Computed values

Within r²SCAN+rVV10 with HSE06 band edges, antimony replacing selenium (Sb_Se) in Na3SiSe4 in P2_1/c (4e (0.48, 0.15, 0.22)) is found to have a unpaired electrons (charge +1) of 0.00, a unpaired electrons (charge 0) of 1 and a unpaired electrons (charge -1) of 0.00.

Within r²SCAN with HSE06 band edges, an aluminum interstitial (Al_i) in diamond (C) is found to have a unpaired electrons (charge +3) of 0.00, a unpaired electrons (charge +2) of 1, a unpaired electrons (charge +1) of 0.00, a unpaired electrons (charge 0) of 1, a unpaired electrons (charge -1) of 0.00 and a unpaired electrons (charge -2) of 1.

Within r²SCAN with HSE06 band edges, antisite sulfur on the zinc sublattice (S_Zn) in defect chalcopyrite ZnGa2S4 (remark: further charges may be stable) is found to have a unpaired electrons (charge +3) of 1, a unpaired electrons (charge +1) of 1, a unpaired electrons (charge 0) of 0.00, a unpaired electrons (charge -1) of 1 and a unpaired electrons (charge -2) of 0.00.

Cl on O's site in C2H10As2N2O4 in C2/c (site 8f at 0.2 0.1 0.2) was studied in r²SCAN+rVV10 with HSE06 band edges, where its unpaired electrons (charge +1) equals 0.00, its unpaired electrons (charge 0) equals 1 and its unpaired electrons (charge -1) equals 0.00.